hybrid DFT (HSE06) gives an O vacancy holding two H (charge +1; as one H on metal and a hydroxyl; the missing O was bonded to 1 In and 2 Ga; nearest metals Ga at 2.0 Å, Ga at 2.2 Å, In at 2.3 Å, Zn at 2.9 Å and Zn at 3.0 Å) in InGaZnO₄ (amorphous) (remark: not checked against measurements; a learned potential made the glass; it may ionize in a larger cell) an energy relative to the mean of the two neighbouring charge states (positive if this form is never stable) of 0.50 eV.